Calculated properties

Calculations on a surface Ti atom (bonded to 5 N, and to O of the adsorbate; 0.1 Å below the adsorbate-free surface's top heavy atom) beside intact adsorbed SiMe3(OMe) on clean TiN(100) slab (θ = 0.86 nm⁻²) with r²SCAN on r²SCAN+rVV10 geometries yield a ground-state Bader charge of Ti of 1.86 e and a Bader charge on Ti in the core-hole state, including the charge of the hole of 1.49 e.